{"formula": "Hf5Rh4Zn", "sg": "P4/mmm, No. 123", "case": "niobium substituting for hafnium (Nb_Hf) (site 1 of 3), 1 in 20", "xc": "PET-MAD-S 1.6 (machine-learned potential)", "ΔE_sub [eV]": 1.19}
{"formula": "Ba2Cu2Cd2S5", "sg": "C2/m, No. 12", "case": "silver substituting for copper (Ag_Cu), 1 in 6", "xc": "PET-OMat-S (machine-learned potential)", "ΔE_sub [eV]": 0.14}
{"formula": "La2YSb2", "sg": "P4/mbm, No. 127", "case": "silicon substituting for antimony (Si_Sb), 1 in 16", "xc": "r2SCAN+SOC", "remark": "doubtful: it includes the strain energy of another functional's geometry", "ΔE_sub [eV]": 1.11}
{"formula": "φ-AgIn2", "sg": "I4/mcm", "case": "Ti substituting for In, 1 in 16", "xc": "PBEsol", "remark": "doubtful", "ΔE_sub [eV]": 0.72}